DFT (r2SCAN) gives the (113) face of GaPPd₅ (P4/mmm, #123) a surface energy γ of 1.52 J m-2.